Hf2RhAu3 in P4mm, (110) surface, 7.4 Å film; r2SCAN+SOC; work function 4.56 eV
La3B4 in Immm, (100) surface, 7.9 Å film; DFT (r2SCAN); work function 2.43 eV
Mo1 Ta3 W2, film, in (100) orientation,, approximately 8 Å thick, indexed in the ordered unit cell, with Ru on the outermost W sites; hybrid DFT (HSE06); work function 4.04 eV
Ca1 La1 Zn1 in I4mm, (100) face, 7.2 Å slab; DFT (PBEsol); work function 2.94 eV
H2CoO2 in P-3m1, sheet, 1 layer; DFT (LDA); work function 1.94 eV
Hf2IrAl3 in P63/mmc, (10-10) surface, 4.5 Å film; DFT (LDA); work function 3.57 eV
Al1 Cu1 Pt1 in F-43m, (110) face, 10.2 Å slab; hybrid DFT (HSE06); work function 4.34 eV
Mg6Ir2Rh, (0001) film, about 8 Å thick (on the ordered crystal's own axes); optB88-vdW; work function 3.36 eV
Mo1 N4 Nb2 Zr1 in P3m1, (11-20) face, 7.5 Å slab; DFT (r2SCAN); work function 3.85 eV
Al1 Ir1 Mo1 in Imma, (100) face, 13.7 Å slab; GAM; work function 4.92 eV
Ca1 Rh2 Y1 in P4/mmm, (110) face, 4.8 Å slab; r2SCAN+D3(BJ)-ATM; work function 3.19 eV
Al2 Cu2 Ni1, film, in (010) orientation,, ~7 Å thick ({001} of the parent tetragonal lattice), outermost Al replaced by In; DFT (LDA); work function 4.65 eV